Relaxed structures from a DFT study of C2 adsorbed on Ni-terminated δ-Ni2Si(100) (axes b < a < c) precovered with 19.1 Si per nm²

They can include metastable forms and reference structures, such as a clean host or a free molecule. Learned potentials proposed many of the starting structures, and made any amorphous part.

A slab (C2Ni48Si44), relaxed in rev-vdW-DF2 with the first 32 atoms held:
94
Lattice="10.2355 0 0 -0.551 10.2207 0 0 0 25" pbc="T T F"
Ni 0.311 1.679 6
Ni 7.85 4.234 6
Ni 5.154 6.789 6
Ni 2.457 9.344 6
Ni 4.737 0.949 6.646
Ni 2.041 3.504 6.646
Ni 9.58 6.059 6.646
Ni 6.883 8.614 6.646
Si 9.008 0.055 6.872
Si 6.311 2.61 6.872
Si 3.615 5.165 6.872
Si 0.918 7.72 6.872
Si 2.542 1.332 7.232
Si -0.155 3.887 7.232
Si 7.384 6.443 7.232
Si 4.687 8.998 7.232
Ni 8.507 2.226 7.459
Ni 5.81 4.782 7.459
Ni 3.114 7.337 7.459
Ni 0.417 9.892 7.459
Ni 6.777 0.401 8.104
Ni 4.081 2.956 8.104
Ni 1.384 5.511 8.104
Ni 8.923 8.067 8.104
Ni 0.762 2.154 8.508
Ni 8.3 4.709 8.508
Ni 5.604 7.264 8.508
Ni 2.907 9.819 8.508
Ni 9.268 0.329 9.154
Ni 6.571 2.884 9.154
Ni 3.874 5.439 9.154
Ni 1.178 7.994 9.154
Si 5.007 1.222 9.304
Si 2.308 3.784 9.287
Si 9.84 6.347 9.29
Si 7.16 8.902 9.361
Si 8.775 2.501 9.689
Si 6.082 5.053 9.698
Si 3.378 7.623 9.702
Si 0.669 10.169 9.693
Ni 2.793 1.596 9.899
Ni 0.109 4.161 9.914
Ni 7.635 6.728 9.935
Ni 4.958 9.262 9.925
Ni 4.574 3.441 10.635
Ni 1.863 6.065 10.623
Ni 7.281 0.916 10.662
Ni 9.428 8.619 10.689
Ni 5.07 6.657 11.101
Ni 0.112 1.491 11.216
Ni 7.707 4.046 11.166
Ni 2.229 9.151 11.184
Ni 4.609 0.802 11.528
Ni 1.97 3.367 11.525
Ni 9.481 5.987 11.507
Ni 6.785 8.533 11.649
Si 3.503 5.024 11.935
Si 6.179 2.452 12.023
Si 2.392 1.134 12.103
Si 9.969 3.752 12.124
Si 0.798 7.596 12.127
Si 4.535 8.834 12.149
Si 8.316 10.167 12.089
Si 7.261 6.345 12.167
Ni 5.694 4.714 12.722
Ni 3.146 7.181 12.767
Ni 8.443 2.178 12.948
Ni 1.259 5.364 12.923
Ni 3.964 2.702 13.038
Ni 0.307 9.836 13.041
Ni 6.516 0.272 13.063
Ni 8.838 7.915 13.092
Si 7.803 4.267 13.697
Si 0.361 1.73 13.768
Si 2.261 9.023 13.868
Si 1.997 3.377 14.016
Si 9.56 5.891 14.007
Si 4.34 0.577 14.07
Si 4.787 6.255 14.197
Si 6.896 8.714 14.157
Si 6.947 1.877 14.752
Si 5.298 3.729 14.895
C 6.275 7.105 14.936
Si 9.143 9.395 15.002
Si 1.564 5.37 15.195
Si 2.962 7.235 15.325
Si 3.521 2.334 15.532
Si 9.13 1.584 15.589
Si 5.493 10.104 15.597
C 7.134 6.536 15.836
Si 8.894 7.22 15.976
Si 7.097 4.661 16.066
Si -0.255 5.232 16.589
Si 8.707 3.378 17.269

A slab (C2Ni48Si44), relaxed in rev-vdW-DF2 with the first 32 atoms held:
94
Lattice="10.2355 0 0 -0.551 10.2207 0 0 0 25" pbc="T T F"
Ni 0.311 1.679 6
Ni 7.85 4.234 6
Ni 5.154 6.789 6
Ni 2.457 9.344 6
Ni 4.737 0.949 6.646
Ni 2.041 3.504 6.646
Ni 9.58 6.059 6.646
Ni 6.883 8.614 6.646
Si 9.008 0.055 6.872
Si 6.311 2.61 6.872
Si 3.615 5.165 6.872
Si 0.918 7.72 6.872
Si 2.542 1.332 7.232
Si -0.155 3.887 7.232
Si 7.384 6.443 7.232
Si 4.687 8.998 7.232
Ni 8.507 2.226 7.459
Ni 5.81 4.782 7.459
Ni 3.114 7.337 7.459
Ni 0.417 9.892 7.459
Ni 6.777 0.401 8.104
Ni 4.081 2.956 8.104
Ni 1.384 5.511 8.104
Ni 8.923 8.067 8.104
Ni 0.762 2.154 8.508
Ni 8.3 4.709 8.508
Ni 5.604 7.264 8.508
Ni 2.907 9.819 8.508
Ni 9.268 0.329 9.154
Ni 6.571 2.884 9.154
Ni 3.874 5.439 9.154
Ni 1.178 7.994 9.154
Si 4.998 1.22 9.283
Si 2.304 3.789 9.283
Si 9.854 6.351 9.32
Si 7.149 8.892 9.305
Si 8.769 2.494 9.734
Si 6.053 5.084 9.708
Si 3.367 7.618 9.683
Si 0.702 10.138 9.705
Ni 2.792 1.611 9.894
Ni 0.117 4.184 9.898
Ni 7.659 6.73 9.922
Ni 4.936 9.248 9.937
Ni 7.226 0.853 10.597
Ni 4.536 3.485 10.619
Ni 1.897 6.097 10.722
Ni 9.479 8.565 10.725
Ni 7.76 4.209 11.023
Ni 0.283 1.534 11.069
Ni 4.962 6.695 11.181
Ni 2.327 9.127 11.203
Ni 4.64 0.865 11.514
Ni 1.986 3.501 11.533
Ni 9.593 6.038 11.595
Ni 6.851 8.548 11.568
Si 6.204 2.519 11.933
Si 8.385 10.169 12.004
Si 2.461 1.252 12.119
Si 10.018 3.815 12.11
Si 3.508 5.101 12.081
Si 7.34 6.358 12.141
Si 4.581 8.895 12.182
Si 0.887 7.597 12.252
Ni 8.463 2.188 12.395
Ni 5.777 4.723 12.646
Ni 0.394 9.845 12.786
Ni 6.589 0.332 13.039
Ni 3.995 2.871 13.046
Ni 3.091 7.327 13.102
Ni 1.33 5.318 13.293
Ni 8.889 7.928 13.34
Si 0.059 1.621 13.651
Si 7.686 3.899 13.722
Si 5.211 6.659 13.749
Si 9.256 5.664 13.887
Si 6.773 8.507 13.942
Si 4.526 0.824 13.981
Si 1.829 3.141 13.975
Si 2.255 9.369 14.123
Si 4.921 4.327 14.889
Si -0.149 9.345 14.998
Si 2.843 5.711 15.133
Si 6.905 0.914 15.294
Si 3.586 2.465 15.489
Si 3.498 7.93 15.5
Si 9.3 1.06 15.722
Si 0.554 5.034 15.719
Si 9.577 7.16 15.792
Si 6.988 3.264 15.889
Si 5.708 8.94 16.023
Si 9.286 3.243 16.823
C 8.035 7.321 16.76
C 6.923 7.866 16.877

A slab (C2Ni48Si44), relaxed in rev-vdW-DF2 with the first 32 atoms held:
94
Lattice="10.2355 0 0 -0.551 10.2207 0 0 0 25" pbc="T T F"
Ni 0.311 1.679 6
Ni 7.85 4.234 6
Ni 5.154 6.789 6
Ni 2.457 9.344 6
Ni 4.737 0.949 6.646
Ni 2.041 3.504 6.646
Ni 9.58 6.059 6.646
Ni 6.883 8.614 6.646
Si 9.008 0.055 6.872
Si 6.311 2.61 6.872
Si 3.615 5.165 6.872
Si 0.918 7.72 6.872
Si 2.542 1.332 7.232
Si -0.155 3.887 7.232
Si 7.384 6.443 7.232
Si 4.687 8.998 7.232
Ni 8.507 2.226 7.459
Ni 5.81 4.782 7.459
Ni 3.114 7.337 7.459
Ni 0.417 9.892 7.459
Ni 6.777 0.401 8.104
Ni 4.081 2.956 8.104
Ni 1.384 5.511 8.104
Ni 8.923 8.067 8.104
Ni 0.762 2.154 8.508
Ni 8.3 4.709 8.508
Ni 5.604 7.264 8.508
Ni 2.907 9.819 8.508
Ni 9.268 0.329 9.154
Ni 6.571 2.884 9.154
Ni 3.874 5.439 9.154
Ni 1.178 7.994 9.154
Si 5.011 1.222 9.347
Si 2.299 3.775 9.272
Si 9.834 6.323 9.254
Si 7.136 8.895 9.291
Si 8.769 2.514 9.682
Si 6.079 5.038 9.72
Si 3.385 7.618 9.684
Si 0.671 10.186 9.729
Ni 2.82 1.614 9.901
Ni 0.103 4.143 9.947
Ni 7.623 6.712 9.886
Ni 4.951 9.274 9.927
Ni 1.853 6.014 10.601
Ni 9.37 8.556 10.588
Ni 7.248 0.959 10.657
Ni 4.604 3.432 10.688
Ni 2.407 9.258 11.041
Ni 5.095 6.735 11.062
Ni 0.16 1.655 11.181
Ni 7.737 4.035 11.217
Ni 9.49 6.019 11.474
Ni 4.726 0.843 11.648
Ni 2.05 3.449 11.554
Ni 6.834 8.548 11.553
Si 3.574 5.165 11.849
Si 0.845 7.645 11.91
Si 8.372 10.202 11.938
Si 2.517 1.251 12.112
Si 6.261 2.506 12.077
Si 7.307 6.342 12.119
Si 9.992 3.841 12.194
Si 4.62 8.897 12.17
Ni 0.396 9.834 12.461
Ni 5.714 4.801 12.715
Ni 3.06 7.326 12.73
Ni 1.158 5.54 12.993
Ni 6.896 0.268 13.124
Ni 8.544 2.272 13.119
Ni 8.839 7.922 13.061
Ni 4.111 2.734 13.283
Si 0.303 1.368 13.763
Si 2.096 3.701 13.803
Si 7.726 4.345 13.871
Si 4.985 6.627 13.874
Si 6.674 8.31 14.028
Si 2.008 9.05 13.995
Si 4.117 0.569 14.192
Si 9.483 5.889 14.175
Si 6.13 2.085 14.513
Si -0.315 9.332 14.737
Si 8.356 0.468 14.988
C 1.186 2.54 14.983
Si 4.188 4.321 15.12
Si 1.994 5.628 15.237
Si 3.3 7.539 15.283
Si 8.483 7.637 15.526
Si 5.477 9.979 15.509
Si 3.04 2.188 15.631
Si 8.697 2.674 15.707
C 0.204 3.217 15.832
Si 6.686 3.895 16.004
Si 0.203 4.893 16.614

A slab (C2Ni48Si44), relaxed in rev-vdW-DF2 with the first 32 atoms held:
94
Lattice="10.2355 0 0 -0.551 10.2207 0 0 0 25" pbc="T T F"
Ni 0.311 1.679 6
Ni 7.85 4.234 6
Ni 5.154 6.789 6
Ni 2.457 9.344 6
Ni 4.737 0.949 6.646
Ni 2.041 3.504 6.646
Ni 9.58 6.059 6.646
Ni 6.883 8.614 6.646
Si 9.008 0.055 6.872
Si 6.311 2.61 6.872
Si 3.615 5.165 6.872
Si 0.918 7.72 6.872
Si 2.542 1.332 7.232
Si -0.155 3.887 7.232
Si 7.384 6.443 7.232
Si 4.687 8.998 7.232
Ni 8.507 2.226 7.459
Ni 5.81 4.782 7.459
Ni 3.114 7.337 7.459
Ni 0.417 9.892 7.459
Ni 6.777 0.401 8.104
Ni 4.081 2.956 8.104
Ni 1.384 5.511 8.104
Ni 8.923 8.067 8.104
Ni 0.762 2.154 8.508
Ni 8.3 4.709 8.508
Ni 5.604 7.264 8.508
Ni 2.907 9.819 8.508
Ni 9.268 0.329 9.154
Ni 6.571 2.884 9.154
Ni 3.874 5.439 9.154
Ni 1.178 7.994 9.154
Si 5.004 1.23 9.326
Si 2.32 3.782 9.301
Si 9.851 6.346 9.301
Si 7.147 8.896 9.326
Si 8.749 2.509 9.747
Si 6.051 5.082 9.682
Si 3.376 7.608 9.687
Si 0.704 10.152 9.695
Ni 2.81 1.61 9.929
Ni 0.122 4.167 9.881
Ni 7.648 6.717 9.924
Ni 4.939 9.262 9.943
Ni 7.213 0.902 10.601
Ni 4.592 3.507 10.697
Ni 1.882 6.036 10.659
Ni 9.455 8.568 10.674
Ni 0.251 1.541 11.056
Ni 7.623 4.174 11.117
Ni 2.375 9.18 11.139
Ni 4.992 6.67 11.159
Ni 2.009 3.436 11.544
Ni 9.54 5.98 11.54
Ni 4.689 0.907 11.589
Ni 6.82 8.515 11.578
Si 8.385 10.165 11.979
Si 6.166 2.546 12.139
Si 9.993 3.784 12.082
Si 3.481 5.099 12.096
Si 7.288 6.318 12.146
Si 0.883 7.595 12.121
Si 2.488 1.2 12.169
Si 4.557 8.887 12.177
Ni 8.427 2.2 12.485
Ni 0.449 9.816 12.779
Ni 5.66 4.823 12.896
Ni 6.721 0.25 13.025
Ni 3.079 7.293 12.961
Ni 1.249 5.372 13.12
Ni 8.858 7.917 13.075
Ni 3.888 2.859 13.234
Si 0.024 1.516 13.651
Si 7.705 4.004 13.754
Si 1.663 3.184 13.943
Si 4.756 0.834 14.01
Si 9.293 5.778 14.017
Si 5.133 6.838 13.979
Si 6.864 8.465 14.096
Si 2.332 9.675 14.574
Si -0.07 9.163 14.916
Si 4.556 4.426 15.03
Si 2.529 5.805 15.119
Si 7.376 0.386 15.245
Si 3.501 7.836 15.479
Si 0.564 4.642 15.566
Si 8.604 7.525 15.556
Si 3.406 2.256 15.668
C 2.17 0.785 15.815
Si 9.447 1.498 15.943
Si 6.748 3.52 15.888
C 0.828 0.557 15.973
Si 5.648 1.447 16.392
Si 9.004 3.589 16.966

A slab (C2Ni48Si44), relaxed in rev-vdW-DF2 with the first 32 atoms held:
94
Lattice="10.2355 0 0 -0.551 10.2207 0 0 0 25" pbc="T T F"
Ni 0.311 1.679 6
Ni 7.85 4.234 6
Ni 5.154 6.789 6
Ni 2.457 9.344 6
Ni 4.737 0.949 6.646
Ni 2.041 3.504 6.646
Ni 9.58 6.059 6.646
Ni 6.883 8.614 6.646
Si 9.008 0.055 6.872
Si 6.311 2.61 6.872
Si 3.615 5.165 6.872
Si 0.918 7.72 6.872
Si 2.542 1.332 7.232
Si -0.155 3.887 7.232
Si 7.384 6.443 7.232
Si 4.687 8.998 7.232
Ni 8.507 2.226 7.459
Ni 5.81 4.782 7.459
Ni 3.114 7.337 7.459
Ni 0.417 9.892 7.459
Ni 6.777 0.401 8.104
Ni 4.081 2.956 8.104
Ni 1.384 5.511 8.104
Ni 8.923 8.067 8.104
Ni 0.762 2.154 8.508
Ni 8.3 4.709 8.508
Ni 5.604 7.264 8.508
Ni 2.907 9.819 8.508
Ni 9.268 0.329 9.154
Ni 6.571 2.884 9.154
Ni 3.874 5.439 9.154
Ni 1.178 7.994 9.154
Si 5.002 1.23 9.313
Si 2.313 3.794 9.328
Si 9.856 6.335 9.271
Si 7.148 8.9 9.291
Si 8.759 2.504 9.697
Si 6.056 5.07 9.717
Si 3.371 7.612 9.687
Si 0.693 10.157 9.718
Ni 2.797 1.608 9.911
Ni 0.114 4.157 9.901
Ni 7.655 6.726 9.886
Ni 4.939 9.263 9.915
Ni 7.238 0.917 10.642
Ni 4.547 3.474 10.651
Ni 1.913 6.065 10.706
Ni 9.462 8.563 10.651
Ni 0.181 1.575 11.082
Ni 7.71 4.098 11.118
Ni 4.944 6.654 11.196
Ni 2.311 9.106 11.217
Ni 9.583 5.974 11.503
Ni 6.798 8.555 11.545
Ni 4.621 0.847 11.557
Ni 1.954 3.395 11.571
Si 6.173 2.487 12.039
Si 8.349 10.19 11.97
Si 2.397 1.192 12.126
Si 9.992 3.779 12.124
Si 3.488 5.051 12.116
Si 7.306 6.33 12.071
Si 4.575 8.881 12.138
Si 0.852 7.572 12.183
Ni 8.447 2.195 12.716
Ni 5.763 4.737 12.685
Ni 0.266 9.886 12.744
Ni 8.805 7.891 12.971
Ni 6.58 0.334 13.111
Ni 3.902 2.823 13.07
Ni 1.351 5.282 13.148
Ni 3.148 7.311 13.127
Si 7.812 4.237 13.721
Si 2.215 9.321 13.84
Si 5.262 6.652 13.909
Si 9.47 5.921 13.953
Si 6.799 8.46 13.973
Si 4.479 0.74 14.095
Si -0.013 1.385 14.137
Si 1.643 3.126 14.167
Si 5.078 3.832 14.773
Si 7.884 1.444 14.902
Si 2.38 6.109 15.141
Si 8.945 8.097 15.207
Si 0.377 9.766 15.322
Si 3.433 2.327 15.545
Si 3.732 8.032 15.488
Si 5.761 9.958 15.502
Si 0.548 4.818 15.609
Si 7.125 3.454 15.838
Si 4.565 5.751 16.086
C 8.158 7.131 16.508
C 7.423 6.28 17.036
Si 6.313 4.929 17.605

A slab (Ni48Si44), relaxed in rev-vdW-DF2 with the first 32 atoms held:
92
Lattice="10.2355 0 0 -0.551 10.2207 0 0 0 25" pbc="T T F"
Ni 0.311 1.679 6
Ni 7.85 4.234 6
Ni 5.154 6.789 6
Ni 2.457 9.344 6
Ni 4.737 0.949 6.646
Ni 2.041 3.504 6.646
Ni 9.58 6.059 6.646
Ni 6.883 8.614 6.646
Si 9.008 0.055 6.872
Si 6.311 2.61 6.872
Si 3.615 5.165 6.872
Si 0.918 7.72 6.872
Si 2.542 1.332 7.232
Si -0.155 3.887 7.232
Si 7.384 6.443 7.232
Si 4.687 8.998 7.232
Ni 8.507 2.226 7.459
Ni 5.81 4.782 7.459
Ni 3.114 7.337 7.459
Ni 0.417 9.892 7.459
Ni 6.777 0.401 8.104
Ni 4.081 2.956 8.104
Ni 1.384 5.511 8.104
Ni 8.923 8.067 8.104
Ni 0.762 2.154 8.508
Ni 8.3 4.709 8.508
Ni 5.604 7.264 8.508
Ni 2.907 9.819 8.508
Ni 9.268 0.329 9.154
Ni 6.571 2.884 9.154
Ni 3.874 5.439 9.154
Ni 1.178 7.994 9.154
Si 5.017 1.231 9.333
Si 2.304 3.784 9.306
Si 9.838 6.332 9.266
Si 7.147 8.909 9.334
Si 8.761 2.505 9.672
Si 6.091 5.042 9.705
Si 3.387 7.609 9.71
Si 0.657 10.192 9.732
Ni 2.816 1.619 9.891
Ni 0.094 4.148 9.924
Ni 7.639 6.728 9.9
Ni 4.964 9.287 9.915
Ni 1.85 5.976 10.606
Ni 9.346 8.597 10.617
Ni 7.302 0.976 10.744
Ni 4.614 3.434 10.665
Ni 2.399 9.284 11.031
Ni 5.095 6.672 11.072
Ni 0.077 1.597 11.205
Ni 7.731 4.024 11.173
Ni 9.515 6.02 11.519
Ni 4.73 0.878 11.612
Ni 1.956 3.442 11.573
Ni 6.798 8.574 11.618
Si 0.85 7.643 11.877
Si 3.534 5.053 11.957
Si 2.483 1.245 12.088
Si 7.293 6.368 12.113
Si 4.587 8.905 12.131
Si 8.338 10.199 12.126
Si 6.231 2.505 12.176
Si 9.957 3.817 12.159
Ni 3.082 7.27 12.532
Ni 0.421 9.811 12.538
Ni 5.754 4.776 12.702
Ni 8.456 2.24 13.108
Ni 3.964 2.822 13.088
Ni 1.267 5.406 13.103
Ni 8.809 8.011 13.071
Ni 6.671 0.227 13.256
Si 0.335 1.53 13.745
Si 7.747 4.327 13.864
Si 9.418 5.991 13.948
Si 2.215 9.059 13.875
Si 4.82 6.5 13.994
Si 4.338 0.644 14.102
Si 1.874 3.322 14.1
Si 6.491 8.241 14.119
Si 2.592 6.885 14.836
Si 5.255 4.141 14.912
Si -0.04 9.539 14.851
Si 6.597 2.008 14.977
Si 8.441 0.426 15.082
Si 8.519 7.943 15.388
Si 3.6 2.525 15.541
Si 1.027 5.183 15.481
Si 8.969 2.719 15.577
Si 5.489 9.961 15.656
Si 7.265 4.252 16.399
Si 9.114 5.913 16.449
